Compound & Space group & Case & Theory & Remark & Surface energy [J/m²] & experimental value \\
\hline
Ga$_3$PAs$_2$ & P6$_3$mc, hexagonal & (10$\bar{1}$0) surface plane, t$_{film}$ = 3.4 Å & r2SCAN+D3(BJ) & doubtful: it includes the strain energy of another functional's geometry & 0.7 & - \\
ordered Zr$_{0.5}$Ti$_{0.5}$Si & Pmn2$_1$, orthorhombic & (010) surface plane, t$_{film}$ = 20.3 Å & r2SCAN & - & 2.5 & - \\
W$_2$Mo & Fmmm, orthorhombic & (001) surface plane, t$_{film}$ = 13.4 Å & PW91 & - & 3.1 & - \\
LaAlO$_3$ & I4/mcm, tetragonal & (100) surface plane, t$_{film}$ = 5.4 Å & LDA & - & 1.6 & - \\
rutile-type SiO$_2$ & - & (110) surface plane, t$_{film}$ = 12.0 Å & PBE & - & 1.0 & SiO2 (amorphous): mean surface energy 0.259 J/m² (296 K, surface in air, HF solution calorimetry) \\
ZrCd$_2$ & I4/mmm, tetragonal & (110) surface plane, t$_{film}$ = 6.6 Å & PBEsol & - & 1.3 & - \\
NiSi2 & Fm-3m & (111) surface, 9.4 Å film & r2SCAN & doubtful: it includes the strain energy of another functional's geometry & 1.1 & - \\
ScNb$_2$VB$_4$ & Amm2, orthorhombic & (010) surface plane, t$_{film}$ = 8.3 Å & PBE & - & 3.1 & - \\
Ti$_2$BC & P2$_1$/m, monoclinic & (100) surface plane, t$_{film}$ = 8.7 Å & r2SCAN & - & 1.7 & - \\
PtGe$_2$ & Pnnm, orthorhombic & (100) surface plane, t$_{film}$ = 5.8 Å & rSCAN & doubtful: it includes the strain energy of another functional's geometry & 1.5 & - \\
TiVO$_4$ & Cmmm, orthorhombic & (010) surface plane, t$_{film}$ = 9.9 Å & PBE & - & 0.4 & - \\
CrTaO$_4$ & I4$_1$md, tetragonal & (110) surface plane, t$_{film}$ = 4.7 Å & PBEsol & - & 1.3 & - \\
ThCr2Si2-type BaNi$_2$As$_2$ & - & (100) surface plane, t$_{film}$ = 4.2 Å & PBE & - & 0.6 & - \\
SnGe$_2$N$_4$ & P2$_1$/m, monoclinic & (010) surface plane, t$_{film}$ = 8.0 Å & LDA & - & 2.1 & - \\
Ga$_2$CS & R3m, rhombohedral & (11$\bar{2}$0) surface plane, t$_{film}$ = 5.3 Å & PBE & - & 1.1 & - \\
WMoC & P3m1, trigonal & (11$\bar{2}$0) surface plane, t$_{film}$ = 7.6 Å & PBEsol & - & 3.5 & - \\
InGa$_2$As$_3$ & P3m1, trigonal & (11$\bar{2}$0) surface plane, t$_{film}$ = 4.1 Å & PET-MAD-S 1.6 (machine-learned potential) & - & 0.5 & - \\
ZrTiN2 & R-3m & (10-10) surface, 3.6 Å film & PBE & - & 2.5 & - \\
SrPtAs & P6$_3$/mmc, hexagonal & (11$\bar{2}$0) surface plane, t$_{film}$ = 4.3 Å & PW91 & doubtful: it includes the strain energy of another functional's geometry & 0.7 & - \\
Ga3Al3As2PSb3 & P31m & (10-10) surface, 6.3 Å film & PBE & - & 0.5 & - \\
NiMg & Pm$\bar{3}$m, cubic & (110) surface plane, t$_{film}$ = 10.6 Å & PBE & doubtful: it includes the strain energy of another functional's geometry & 1.2 & - \\
Pd$_2$PtCo$_3$O$_6$ & C2/m, monoclinic & (100) surface plane, t$_{film}$ = 12.7 Å & PET-MAD-S 1.6 (machine-learned potential) & - & 2.7 & - \\
W$_2$MoSi$_6$ & Fmmm, orthorhombic & (010) surface plane, t$_{film}$ = 7.9 Å & MACE-MPA-0 (machine-learned potential) & - & 2.3 & - \\
rock-salt ZrN & Fm-3m & (110) surface, 8.1 Å film & LDA (VWN) & doubtful: it includes the strain energy of another functional's geometry & 3.1 & - \\